Calculated properties

[r2SCAN meta-GGA] monoclinic CuAl in #12, F_i center, displacing one copper atom from its site, cell setting with β = 125°: Δr(F, nearest ideal Cu site) = 1.57 Å